A surface O atom (bonded to Si, and to Al of the adsorbate; 0.3 Å below the adsorbate-free surface's top heavy atom) beside the adsorbed product of the step O-AlMe(OiPr)* + O3 → O-Al(OiPr)(CH2-OOOH)* (earlier: AlMe2(OiPr) monomer binds at O-H and loses Me as CH4) on α-cristobalite SiO2(101) with 4.9 single silanols per nm² (coverage 0.61 per nm²) was studied in r2SCAN+rVV10 (remark: the product may have lower forms), where its bond length d(O-Si) equals 1.59 angstrom and its bond length between surface O and adsorbate Al equals 1.72 angstrom.
Within r2SCAN, an O atom (bonded to 2 In and 2 Zn; 2.73 Å from the defect) at an O vacancy holding one H (charge +1; as H on metal; the missing O was bonded to 2 In and 2 Zn; nearest metals Zn at 1.7 Å, In at 2.5 Å, In at 2.7 Å, Zn at 2.8 Å and Ga at 3.1 Å) in amorphous 5:1:3 indium-gallium-zinc oxide (remark: such values missed their lab check; a learned potential made the glass; includes a lasting rearrangement of the glass) is found to have an electric quadrupole coupling constant C_Q of the O-17 nucleus of -1.66 MHz and a quadrupolar asymmetry of 0.64.
Al_Si at the (4,1) SF on (0001) in carborundum in P63mc, #186 (4H polytype, Zhdanov notation read toward the Si face, charge state -1, relative to its bulk h site on the lower-energy side of the polar fault) was studied in HSE06 on r2SCAN geometries (VASP) (remark: not checked against measurements; uncertain by about 0.005 eV from the potential step across the fault), where its relative energy of the site with local cubic stacking 0.3 Å from the fault midplane on the cation-face side equals 0.012 eV, its site energy E_site in cubic (ABC) stacking at a distance of 2.2 Å from the central plane of the fault in the anion-face direction equals 0.084 eV and its E_seg (hexagonal stacking, 2.8 Å from the fault midplane toward the cation face) equals -0.069 eV.
Within B2GP-PLYP-D3(BJ)//ωB97X-D3(BJ), the gas-phase dissociative ionization e⁻ + InMe(OH2) → InMe⁺ + H2O + 2 e⁻ (remark: not checked against measurements) is found to have a thermodynamic energy threshold E_thr at 0 K of 7.55 eV.
Within transition-state theory on HSE06-D3(BJ)//r2SCAN+rVV10 with a ωB97M-V cluster correction, the reaction SiCl2(g) + Cl* → SiCl3* (insertion in a surface bond) at a surface Si atom that is rebonded to a step on chlorine-covered silicon (001)-2×1 surface containing rebonded SB steps (surface supercell of 4.73 nm²) (remark: not checked against measurements) is found to have a log10 k (s⁻¹) for barrier crossing from the adsorbed state, 800 °C of 9.8 and a log10 k (s⁻¹) for barrier crossing from the adsorbed state, 1000 °C of 10.3.
Within r2SCAN+rVV10, P21/c ZrO2 with 12.5% of the cations replaced by Si (fully relaxed, single Zr28Si4O64 SQS) (remark: the monoclinic phase is strongly distorted; a more distorted form of the stress-free monoclinic phase is lower) is found to have an effective coordination number of Si of 4.4, a mean interatomic distance from Si to its bonded neighbors of 1.705 angstrom, an effective coordination number of Zr of 6.3, a mean interatomic distance from Zr to its bonded neighbors of 2.122 angstrom, an effective coordination number of O of 2.7 and a mean interatomic distance from O to its bonded neighbors of 2.017 angstrom.
Within harmonic transition-state theory on RPBE//rev-vdW-DF2, AlClF(a) → AlF(a) + Cl(a) on NiAl(110)-Al/Ni (remark: the saddle has no imaginary mode on a rigid slab) is found to have a lg(k_fwd/s⁻¹) at 200 °C of 5.1, a lg(k_fwd/s⁻¹) at 300 °C of 6.4, a lg(k_fwd/s⁻¹) at 400 °C of 7.4 and a log10 of the reverse reaction rate per site in s⁻¹ at unit coverages and 300 °C of 12.0.
rock-salt AlN co-doped with 25 at.% Zn and 12.5 at.% V (cation basis) (fully relaxed, single Al30Zn12V6N48 SQS) was studied in r2SCAN+rVV10 (remark: this method missed its lab check), where its ΔE relative to wurtzite equals 333.3 meV per formula unit.